DFT results

1. low-density amorphous structure of InGaZnO$_4$ at 5.53 grams per cubic centimetre, Ga atom (bonded to 4 O; 3.78 Å from the defect) at interstitial H (charge +1; as a hydroxyl; nearest metals In at 2.6 Å, In at 2.6 Å, Zn at 2.8 Å, Ga at 3.0 Å and Ga at 3.0 Å): HSE06 on r2SCAN geometries (remark: such values missed their lab check; a learned potential made the glass) gallium-71 quadrupolar coupling C_Q -25.9 MHz
2. amorphous-phase Ga$_2$O$_3$, Ga atom (bonded to 5 O at 1.85 to 2.13 Å), melt-quench model no. 2, without defects: DFT-r2SCAN (remark: such values missed their lab check; a learned potential made the glass) gallium-71 quadrupolar coupling C_Q -17.5 MHz, EFG asymmetry parameter η 0.52